With r²SCAN, we obtain for ZrNbP (zirconium niobium phosphide) [Pnma, #62] a bulk elastic modulus of 180 GPa. With r²SCAN, we obtain for Ti3Co2Au3 intermetallic [P-62m, #189] an elastic constant C11 of 289 GPa, an elastic constant C12 of 124 GPa, an elastic constant C13 of 95.7 GPa, an elastic constant C33 of 224 GPa and an elastic constant C44 of 62.6 GPa. With r²SCAN, we obtain for Ba2Pt3Ga [Pmm2] an interband part of Im ε(ω) at a photon energy of 0.5 eV of 32, an interband part of Im ε(ω) at a photon energy of 0.75 eV of 22, an interband part of Im ε(ω) at a photon energy of 1 eV of 21, an interband part of Im ε(ω) at a photon energy of 1.25 eV of 15, an interband part of Im ε(ω) at a photon energy of 1.5 eV of 14 and an interband part of Im ε(ω) at a photon energy of 2 eV of 12. With r²SCAN, we obtain for Sr6Sn2Ge (strontium tin germanide) [P-62m, #189] a main component Vzz of the EFG tensor at Sn of 3.72 ×10²¹ V/m², an electric field gradient asymmetry η at the tin nucleus of 0.00, a main component Vzz of the EFG tensor at Ge of -7.04 ×10²¹ V/m², an electric field gradient asymmetry η at the germanium nucleus of 0.00, a Ge NQCC (absolute value) of 33.4 MHz and a highest Ge NQR frequency of 5.56 MHz. With r²SCAN+rVV10, we obtain for Cs3PaNp2S6 (cesium protactinium neptunium sulfide) [C2/m, #12] a 5p-projected electron count per Cs site in the occupied bands of 5.9, a band center ε_5p − EF of occupied Cs states of -10.51 eV, a 6d-projected electron count per Pa site in the occupied bands of 2.4, a 5f-projected electron count per Pa site in the occupied bands of 1.8, a band center ε_5f − EF of occupied Pa states of -1.63 eV and a 6d-projected electron count per Np site in the occupied bands of 2.0. With r²SCAN+rVV10 shifted to the HSE06 gap, we obtain for TaHSeS [R3m, #160] a computed excess of the optical onset over the energy gap of 0.31 eV, a direct optical absorption onset E_onset at 10 μm⁻¹ of 3.23 eV, a direct absorption coefficient at 589 nm of 0.00 per μm and a η_max of an ideal 0.5 μm thick solar cell (direct transitions only) of 6.1 %. With r²SCAN, we obtain for Ti2Fe3Zn intermetallic [P6_3/mmc, #194] an on-site magnetic moment m_Ti of -1.13 μB, an on-site magnetic moment m_Fe of 2.26 μB and an on-site magnetic moment m_Zn of -0.06 μB. Calculations on ScRhAs (scandium rhodium arsenide) [P-62m, #189] with r²SCAN yield an elastic constant C11 of 246 GPa, an elastic constant C12 of 97.1 GPa, an elastic constant C13 of 127 GPa, an elastic constant C33 of 230 GPa and an elastic constant C44 of 68.7 GPa. Calculations on Mg2Fe3Sn [R-3m] with r²SCAN yield a largest sphere-integrated spin magnetisation of 2.75 μB. With r²SCAN, we obtain for Ni13Al2 intermetallic [P-1, #2] an elastic constant C24 of -39.9 GPa, an elastic constant C25 of 4.8 GPa, an elastic constant C26 of 0.3 GPa, an elastic constant C34 of 29.9 GPa, an elastic constant C35 of 33.8 GPa and an elastic constant C36 of -11.7 GPa. With r²SCAN+rVV10, we obtain for GaPaI6 (gallium protactinium iodide) [C2/m, #12] a 5p-projected electron count per I site in the occupied bands of 5.1 and an occupied I 5p band centre relative to the VBM of -2.05 eV. With r²SCAN, we obtain for IrZnSn4 intermetallic [C2/m, #12] a mean atoms-in-molecules (AIM) basin volume for Ir of 22.6 Å^3, a mean atoms-in-molecules (AIM) basin volume for Zn of 15.1 Å^3 and a mean atoms-in-molecules (AIM) basin volume for Sn of 22.9 Å^3.